DFT results

formula & space group & case & theory & remark & result \\
\hline
BiSeBr & - & sulfur substitutional on selenium (S$_{Se}$) in a sheet, 1 in 12 & DFT (PBEsol) & doubtful & CBM depth below vacuum 4.64 eV \\
PtHf$_3$S$_8$ & - & neutral vacant hafnium site (Va$_{Hf}$) (site 1 of 2) in a sheet, 36-atom cell, from the pure elements & r²SCAN+D3(BJ) & - & formation enthalpy 10.07 eV \\
GaCd$_2$AgO$_4$(100) & #121 & 5.1 Å film & DFT (PBEsol) & - & CBM depth below vacuum 5.51 eV \\
Al$_4$Ni$_2$HfY(010) & #38 & 8.1 Å film & AM05 & - & DOS near E$_F$ (about ±0.2 eV) 0.570 states/eV per atom \\
BiAgBaTe$_3$(010) & #11 & 6.8 Å film & DFT (r2SCAN) & - & calculated min. direct gap 1.099 eV \\
MoPt3 & I4/mmm & (100) surface, 5.8 Å film & DFT (r2SCAN) & - & calculated energy gap 0.00 eV \\
RbCO2 & Pbam & (010) surface, 22.6 Å film & hybrid DFT (HSE06) & doubtful: it includes the strain energy of another functional's geometry & E$_{surf}$ 1.63 J m⁻² \\
BeZn2SSe2 & Imm2 & (100) surface, 3.8 Å film & DFT (r2SCAN) & - & E$_{surf}$ 0.35 J m⁻² \\
SnAu$_2$Sr$_3$(101) & #123 & 3.6 Å film & PET-MAD-S 1.6 (machine-learned potential) & - & E$_{surf}$ 0.77 J m⁻² \\
ilmenite-type MgGeO$_3$ & - & ruthenium substitutional on germanium (Ru$_{Ge}$), 1 in 8 & PBEsol+SOC & - & net spin magnetic moment per cell 1.977 Bohr magnetons; maximum atom-resolved spin moment 1.424 Bohr magnetons; maximum absolute local orbital moment 0.034 Bohr magnetons \\
rock-salt ScSe & #225 & tantalum substitutional on scandium (Ta$_{Sc}$), 1 in 16 & PET-OMAD-S (machine-learned potential) & - & substitutional energy 3.61 eV \\
ZnLa$_2$Ca(110) & #99 & 5.2 Å film & hybrid DFT (HSE06) & - & electron work function 2.75 eV \\
In$_3$CuRh$_2$La$_3$ & #189 & - & DFT (PBEsol) & - & DOS near E$_F$ (about ±0.2 eV) 0.711 states/eV per atom; Hill shear modulus 36.09 GPa; VRH-averaged elastic modulus E 95.28 GPa; elastic stiffness constant C$_{11}$ 126.2 GPa; elastic stiffness constant C$_{12}$ 62.18 GPa; elastic stiffness constant C$_{13}$ 71.22 GPa \\
CuPt$_6$W & #123 & gallium substitutional on platinum (Ga$_{Pt}$) (next to 4 Cu and 8 Pt), 1 in 24 & hybrid DFT (HSE06) & - & DOS near E$_F$ (about ±0.4 eV) 0.359 states/eV per atom \\
CoAg3Ti2Al2 & C222 & - & DFT-LDA & - & DOS near E$_F$ (about ±0.4 eV) 0.673 states/eV per atom \\
ZnRhSb & #216 & neutral vacant zinc site (Va$_{Zn}$), 24-atom cell, from the pure elements & r²SCAN+rVV10+SOC & doubtful: it includes the strain energy of another functional's geometry & formation enthalpy 1.08 eV \\